{"compound": "As6 B1 Ga3 In2", "space_group": "Pm, No. 6", "method": "PET-OMAD-S (machine-learned potential)", "ΔH_f [eV/atom]": -0.11}
{"compound": "Cu3 Nb2 O8", "space_group": "P-1, No. 2", "system": "Ti_{Nb} center, sublattice concentration 1/4", "method": "HSE06", "remark": "not the ground state", "theoretical E_gap (HOMO-LUMO) [eV]": 1.516, "net μ_spin per cell [μ_B]": 5, "maximum site-projected spin moment [μ_B]": 0.745}